Simulation summary

Cu3Au-type Pt3In, (111) biaxial strain, ε∥ = +1.6%, ε⊥ = 0; DFT (PBEsol); N(EF): 0.837 states/eV per atom; Fermi velocity averaged over the Fermi surface: 3.765 10⁵ m/s; E_strain: 11.94 meV/atom; average in-plane stress (tensile positive): 7.366 GPa
MnFeBr4 (manganese iron bromide), free-standing 2D crystal, uniaxial strain of +2% in the sheet plane, transverse to the shortest primitive vector; DFT (PBE); net magnetization: 1.50 μ_B/atom
tetragonal Ba2ZrTiO6 (barium zirconium titanium oxide) in P4/mmm, uniaxial [001] strain of +1%; r2SCAN meta-GGA; lattice parameter a: 5.771 angstrom; unit-cell edge length c: 4.168 angstrom; theoretical density: 6.097 g/cm3; average nearest-neighbor distance: 2.190 angstrom; minimum distance from Ba to its nearest neighbors: 2.886 angstrom; first-shell Ba bond distance (max.): 2.917 angstrom
Ga4AlAs5 in Imm2, -1.5% uniaxial strain along [100]; revPBE+D3(BJ); calculated minimum direct band gap: 0.730 eV; vs measured: Al0.2Ga0.8As (alloy, F-43m): band gap 1.7 eV (film, host layers of quantum well solar cell)